1. LaScSb in I4/mmm, neutral Sc-on-La antisite, 30-atom cell, from the pure elements: PBEsol energy of formation 0.74 eV
2. ordered Si₀.₅Ge₀.₅O₂ in P2₁, (100) surface, 4.4 Å slab: LDA VBM depth below vacuum 8.54 eV
3. SnO, neutral tin vacancy in a sheet, 36-atom host supercell: HSE06 calculated largest energy gap near the Fermi level 3.561 eV, calculated occupied-unoccupied gap 0.000 eV
4. HfZrS2Se2 in P2/m, sheet, 2 layers: PBE0@PBE VBM depth below vacuum 6.60 eV
5. B11 TiAg, lithium at the silver position, 1-in-16 replacement: PET-OMat-S (machine-learned potential) substitution energy -0.07 eV
6. Al2PAs in R3m, Ge substituting for As, under +1.2% of biaxial strain in the (0001) plane ({111} on the underlying cubic axes), 1 in 7: LDA (remark: doubtful: it includes the strain energy of another functional's geometry) substitution energy 2.09 eV
7. NaSrAs in P-62m, (10-10) surface, 13.5 Å film: PW91 (remark: doubtful: it includes the strain energy of another functional's geometry) surface energy per unit area 0.66 J/m2
8. NiAs-type NiTe: PBE D(E) averaged from about 0.2 eV below to about 0.2 eV above EF 0.635 states/eV per atom
9. MnVO4 in Cmmm, (100) surface, 12.6 Å film: r²SCAN (remark: doubtful: it includes the strain energy of another functional's geometry) surface energy per unit area 0.79 J/m2
10. LuYIr₆C₄ in P6/mmm: PBE ΔEf 0.12 eV/atom
11. ordered Sc₀.₅In₀.₅N in R3̄m, carbon at the nitrogen position, 1-in-14 replacement: PBEsol a-axis length 3.264 Å, unit-cell edge length c 15.57 Å, mean dopant–neighbour distance over the 6 closest atoms 2.287 Å, atomic volume change ΔΩ/Ω0 0.781 %
12. NbVAsP in Imm2, (100) surface, 6.6 Å slab: PBE work function Φ 4.64 eV